clean W(110), surface W atom (bonded to 10 W, and to S of the adsorbate; level with the adsorbate-free surface's top heavy atom; one of 2 alike) beside reacted MeSH (split into CH3S (on W) and H (on W)), surface coverage 0.88 nm⁻² by PBEsol ΔSCF on r²SCAN+rVV10 geometries (remark: its lab check passed, but had no case like this; other products may be lower) -> W 4f7/2 core-level binding energy relative to E_F (calibrated against one experimental peak) 31.19 eV, W 4f7/2 BE shift from the substrate signal -0.20 eV